Simulation summary

At the HSE06 level, EuLuCuTe3 (space group Cmcm) shows a calculated VBM–CBM gap of 0.96 eV.